Simulation summary

BaSr2Ca3 [P4/mmm, No. 123], (110)-oriented surface, slab thickness = 13.0 Å by PET-MAD-S 1.6 (machine-learned potential) (remark: doubtful: the cells may differ in a second way, such as a distortion that only some of them made, so their differences needn't come from the stated change) → E_surf 0.40 J/m²